Calculations on Sb adatom on a freestanding 2H-MoTe2 monolayer with rev-vdW-DF2 yield a most stable charge with Fermi level in mid gap of 0.00 e.
With r2SCAN meta-GGA, we obtain for an O atom (bonded to 3 Ga at 1.86 to 1.90 Å) (the 3rd highest in coupling of 3 such) in amorphous Ga-Zn oxide (Ga:Zn = 5:1) (defect-free, quenched sample 2) (remark: such values missed their lab check; a learned potential made the glass) a quadrupole coupling C_Q of ¹⁷O of 4.59 MHz and a field-gradient asymmetry η of 0.34.
With BEEF-vdW on rev-vdW-DF2 geometries, we obtain for an ordered monolayer of the phosphonic acid C6H7O3P (R-PO(OH)2 → RPO3* + H2, R = phenyl) on clean Mo(110) (grafting density 3.58 molecules/nm², 1 per simulation cell) (remark: this kind of calculation missed its lab check; such changes were mostly too negative) a change in work function on coating of -1.82 eV.
With rev-vdW-DF2, we obtain for SiO adsorbed on Si-terminated TaSi2(10-12) a shortest bond from adsorbate O to surface Si of 1.75 Å, a shortest bond from adsorbate O to surface Ta of 2.20 Å, a shortest bond from adsorbate Si to surface Si of 2.56 Å, a shortest bond from adsorbate Si to surface Ta of 2.76 Å and a O-Si bond length within the adsorbate of 1.80 Å.
Calculations on a carbon dangling bond (C on a top-layer Si site, with three C neighbors) near the interface between SiO2 and the polar faces of 4H-SiC (model 4) (0.9 Å into the 4H-SiC from interface 1, the Si face, (0001), of 4H-SiC against SiO2, total charge 0, reaction: C• + H2O → C-OH + H) with r2SCAN meta-GGA (remark: one path at one site in one model; not checked against measurements) yield an energy of the initial state relative to the neutral dangling bond alone and H2O in the gas of -0.06 eV, an energy of the transition state relative to the neutral dangling bond alone and H2O in the gas of 2.21 eV and an energy of the final state relative to the neutral dangling bond alone and H2O in the gas of 1.50 eV.
With rev-vdW-DF2, we obtain for Hf(HBr)(NH)Br(ads) on HfN(100) with Hf/N termination (remark: the program warned about an electronic state) a shortest bond from adsorbate Hf to surface N of 2.09 Å, a shortest bond from adsorbate Hf to surface Hf of 3.05 Å, a shortest bond from adsorbate Br to surface Hf of 2.85 Å, a shortest bond from adsorbate N to surface Hf of 2.13 Å, a longest Hf-Br bond length within the adsorbate of 2.95 Å and a Br-H bond length within the adsorbate of 1.44 Å.
Calculations on tetrakis(dimethylamido)hafnium adsorbed on a full inhibitor layer of butylamine (bound by BuNH2 → C4H10N* + ½ H2; 2.5 per nm²), less one molecule per cell, on clean Ru(0001) (cell footprint 1.57 nm², gas pressure set to 10 Pa) with transition-state theory on rev-vdW-DF2//r2SCAN+rVV10 (remark: not checked against measurements; with estimated vibrations) yield a log10 of the equilibrium fractional coverage by the intact molecule, ignoring reactions (250 °C) of -6.2.
Calculations on Fe incorporated on the Ga sublattice in beta-Ga2O3 (octahedral Ga site, neutral charge state with 5 unpaired electrons, defect concentration 1×10²⁰ cm⁻³) with PBEsol (partly with r2SCAN force constants) + T-matrix and Boltzmann transport (remark: the same calculation in r2SCAN missed its lab check; leaves out scattering by the defect's spin or reorientation; the change in the bonds probably reaches beyond the atoms calculated) yield a mean phonon-defect scattering rate from the force-constant change alone (1.5 THz) of 0.084 ns⁻¹, a mean phonon-defect scattering rate from the force-constant change alone (2 THz) of 0.32 ns⁻¹, a mean phonon-defect scattering rate from the force-constant change alone (3 THz) of 3.2 ns⁻¹, a mean phonon-defect scattering rate from the force-constant change alone (4 THz) of 10 ns⁻¹ and a mean phonon-defect scattering rate from the force-constant change alone (6 THz) of 5.9 ns⁻¹.